Simulation summary

crystal  case  functional  remark  result
amorphous multicomponent oxide with In, Ga and Zn cations in a mole ratio of 5:1:3  O atom (bonded to 2 In and 1 Ga; 3.39 Å from the defect) at an O vacancy with one H 2.5 Å away (charge -1; as H on metal; the missing O was bonded to 3 In and 1 Zn; the metals nearest to the vacant site are In at 1.6 Å, In at 1.8 Å, Zn at 2.7 Å, In at 2.7 Å and In at 3.3 Å)  DFT (r2SCAN)  not checked against measurements; a learned potential made the glass; metals trap two of the electrons, and in HSE06 such forms are almost never as stable as charge +1; without the cell's charged background, about 0.2 eV higher per unit of positive charge; with the core hole its sign may differ  O 1s binding energy shift without final-state effects, relative to the O average in the defect-free film -0.29 eV; initial-state O 1s core-level binding energy shift relative to the same atom in the defect-free structure -0.18 eV
amorphous multicomponent oxide with In, Ga and Zn cations in a mole ratio of 1:3:2  O atom (neighbours Ga at 1.84 Å (which has 4 O), Zn at 1.98 Å (4 O), Ga at 2.01 Å (5 O), Zn at 2.16 Å (5 O)), defect-free, quenched sample 6  DFT (r2SCAN)  not checked against measurements; a learned potential made the glass  O 1s binding energy shift without final-state effects, relative to the O average in the defect-free film 0.50 eV